Simulation summary

According to r2SCAN, Li at the Σ9 (114)[1-10] symmetric tilt grain boundary in bcc Mo (one solute atom per 0.84 nm²) (remark: not checked against measurements) has an E(solute at its as-cleaved free-surface site) − E(solute on a substitutional site in bulk Mo) of -1.87 eV.